When the gas-phase dissociative electron attachment e⁻ + IrCp(CO)(PF3) → Ir(CO)(PF3) + Cp⁻ is calculated with B2GP-PLYP-D3(BJ)//ωB97X-D3(BJ) (remark: not checked against measurements), the thermochemical threshold energy at 0 K is 2.77 eV.
We ran r2SCAN-D4//ωB97X-D3(BJ) on the gas-phase dissociative ionization e⁻ + Ir(C5Me5)(C2H4)2 → Ir(C5Me5)(C2H4) + C2H4⁺ + 2 e⁻ (remark: not checked against measurements) and found that its thermochemical threshold energy at 0 K is 12.26 eV.